- HgZnGeTe4 (I-4), temperature: 300: r²SCAN+rVV10 lattice thermal conductivity along the c axis at 300 K (BTE, r2SCAN) 1.60 W m⁻¹ K⁻¹
- trigonal Ga2SnSe3 (P3m1): r²SCAN+rVV10 with independent particles and HSE06's gap, at long wavelengths static birefringence Δn (IPA) 0.095, long-wavelength refractive index (IPA) 2.77
- trigonal KMoO2F (P3121): r²SCAN+rVV10 compression modulus 142 GPa
- fluorite-type CoSi2: revTPSS total magnetic moment per atom 0.00 Bohr magnetons per atom
- CaTe2 (Pa-3), temperature: 300: Boltzmann equation in PET-MAD, on a structure that the potential relaxed and DFT didn't coherence fraction κC/κL at 300 K (MLIP, BTE) 12.15 %, fractional four-phonon scattering rate Γ4/Γ_tot of heat-carrying phonons at 300 K from the Boltzmann transport equation (BTE) using an ML interatomic potential 11.2 %, MLIP-BTE mean free path Λ50 at 50% thermal conductivity accumulation at 300 K 6.5 nm, MLIP lattice thermal conductivity in the a direction at 300 K from the phonon BTE 0.87 W m⁻¹ K⁻¹, bb component of the lattice thermal conductivity tensor at 300 K (BTE with MLIP force constants) 0.87 W m⁻¹ K⁻¹, lattice thermal conductivity κL in the c direction at 300 K from the phonon BTE with a machine learning interatomic potential 0.87 W m⁻¹ K⁻¹
- trigonal Mg2HgSe3 (P3m1): TASK calculated difference between the minimum direct gap and the fundamental gap with the TASK functional 0.00 eV
- monoclinic Mg5HgS6 (C2/c): hybrid DFT (HSE06) calculated energy band gap 2.16 eV
- orthorhombic WO2 (Pnma): DFT (r2SCAN) total magnetic moment per atom 0.00 Bohr magnetons per atom
- cubic Bi2OF3 (Pn-3m): r²SCAN+rVV10 spin polarization of the current (negative for minority spin) 0.00 %, rms Fermi velocity 4.30 10⁵ m/s, minimum plasma energy ħω_p over all directions 3.15 eV, ρ0λ 22.1 10⁻¹⁶ Ω m², ρλ figure of merit along the optimum axis 22.1 10⁻¹⁶ Ω m², resistivity–mean free path product along the least favorable axis 22.1 10⁻¹⁶ Ω m²
- BiTiF7 (P21): DFT (r2SCAN) maximum thickness-mode coupling k_t² for longitudinal bulk acoustic waves 5.0 %, maximum longitudinal piezoelectric strain coefficient 10.1 pC/N, e33,max 0.92 C/m², max. clamped-film piezoelectric constant e31,f 0.20 C/m², largest g33 over all crystal orientations 59.7 mV m/N, max. harvester FoM e31,f²/ε 0.3 GPa
- InAl4Sb5 (I-4): a fit to the RPA's screening (on r²SCAN's bands) inverse screening length μ 1.12 Å⁻¹
- orthorhombic CdGe2Se (Pmn21): QSGW with the vertex QP energy gap at the vertex-corrected QSGW level 0.88 eV, vertex-corrected QSGW direct band gap 0.88 eV
- orthorhombic NOF (Pnma): hybrid DFT (HSE06) calculated Eg (direct) 4.73 eV
- ScCoSi3 (Cmmm): DFT (r2SCAN) ΔEf -0.57 eV atom⁻¹
- cubic ordered IrGa0.5Al0.5 (Fm-3m): r²SCAN+rVV10 V/N 13.5 Å^3/atom
- trigonal TlI3 (P-3c1): hybrid DFT (HSE06) calculated Eg (direct) 2.01 eV